| Compound | Symmetry | Case | Theory | e²Qq/h of ¹¹⁵In [MHz] | Nuclear quadrupole coupling asymmetry η | N↑ − N↓ in the atom's Voronoi cell [electrons] | Local s-channel spin population (PAW-sphere projection) [electrons] | N_d↑ − N_d↓ in the atom's PAW sphere [electrons] |
|---|---|---|---|---|---|---|---|---|
| bixbyite In2O3 | Ia-3 | Si on In's site next to interstitial O, charge +2, spin 1/2, on the In site with 6 O at a mean 2.19 Å, about C1 symmetry, nucleus: In with 6 O at 2.10 to 2.31 Å, 3.22 Å from the atom with the most spin | HSE06 | 203 | 0.29 | 0.001 | -0.001 | 0.002 |